First-principles data

crystal, symmetry, case, theory, computed band gap [eV]
Nb2CoRh, C2/m, -, PBEsol, 0.0
(11-20) rhombohedral IrCo2AgAl4 surface, R-3m, thickness t = 10.4 Å, HSE06, 0.0
(11-20) trigonal CoPtNi2Si5 surface, P3m1, thickness t = 3.7 Å, HSE06, 0.0
NiCu, -, "film with its surfaces parallel to the (001) planes, ~12 Å thick, outermost Cu replaced by Ag", HSE06, 0.0
triclinic Y4TeS4, P-1, -, r2SCAN, 0.0
monoclinic Zr2N2AtI, C2/c, -, DD-r2SCANH, 2.2
Nb2W2Mo, Fmm2, "(110) surface, 9.1 Å film", AM05, 0.0
tetragonal Pt8CuAg3, P-4m2, -, HSE06, 0.0